{"compound": "Zn adatom on bare MgO(100)", "method": "r2SCAN+rVV10", "d_min(adatom–O) at the saddle point of the lowest-energy hopping path [Å]": 3.18, "perpendicular height at the transition state for the most favourable hop, referenced to the clean surface's highest atom [Å]": 2.82, "Bader charge at the saddle point of the lowest-barrier hop [e]": -0.02, "magnitude of the Hirshfeld atomic spin population N↑ − N↓ of the adatom at the easiest hop's saddle point [μB]": 0.00}